Calculated properties

[OFR2] Nb8Ti2Ge3Si3 (space group No. 1), neutral germanium-on-niobium antisite defect (site 2 of 4), 32-site supercell: density of electronic states g(E) within roughly 0.4 eV on either side of the Fermi level = 0.628 states/eV per atom
[r2SCAN+rVV10] ZnFe4W (space group No. 216), neutral iron vacancy, 24-site supercell: density of electronic states g(E) within roughly 0.4 eV on either side of the Fermi level = 0.648 states/eV per atom, electron spin polarization in an energy window around E_F = -4.29 %, total spin moment per cell = 29.06 μ_B, maximum local spin moment = 2.515 μ_B
[HSE06] RhTi2 (space group No. 139), vanadium incorporated on the titanium sublattice, substitution level 1/18: density of electronic states g(E) within roughly 0.4 eV on either side of the Fermi level = 0.341 states/eV per atom
[MS1] Hf3VN4 (space group R-3m): density of electronic states g(E) within roughly 0.4 eV on either side of the Fermi level = 0.401 states/eV per atom
[PBEsol] CuSc2Y (space group No. 63), neutral scandium-on-yttrium antisite defect, 32-site supercell: density of electronic states g(E) within roughly 0.4 eV on either side of the Fermi level = 1.189 states/eV per atom
[PBEsol] LaYRu4 (space group F-43m), neutral Ru-on-Y antisite, 24-atom cell: density of electronic states g(E) within roughly 0.4 eV on either side of the Fermi level = 1.427 states/eV per atom
[HISS] NiZr4Si4 (space group No. 12), neutral zirconium vacancy (next to 3 Ni, 6 Si and 5 Zr), 27-site supercell (remark: doubtful: the average over energy may be far from the value at the Fermi level itself, and can even change the other way): density of electronic states g(E) within roughly 0.4 eV on either side of the Fermi level = 0.340 states/eV per atom
[r2SCAN+rVV10] Ga6Ni4Ba (space group No. 187), neutral barium-on-gallium antisite defect (11-fold site), 33-site supercell: density of electronic states g(E) within roughly 0.4 eV on either side of the Fermi level = 0.401 states/eV per atom
[WC] Ni3Pt (space group P63/mmc): density of electronic states g(E) within roughly 0.4 eV on either side of the Fermi level = 1.645 states/eV per atom, electron spin polarization in an energy window around E_F = -57.86 %, maximum local spin moment = 0.713 μ_B
[SCAN+rVV10] HfTiCN (space group No. 25), bismuth incorporated on the titanium sublattice (next to 2 C and 4 N), substitution level 1/8: density of electronic states g(E) within roughly 0.4 eV on either side of the Fermi level = 0.238 states/eV per atom
[HSE06] Al3ZnCu4 (space group No. 51): density of electronic states g(E) within roughly 0.4 eV on either side of the Fermi level = 0.161 states/eV per atom
[r2SCAN] In6AuPd5 (space group No. 10), neutral palladium vacancy (site 2 of 3), 24-site supercell: density of electronic states g(E) within roughly 0.4 eV on either side of the Fermi level = 0.321 states/eV per atom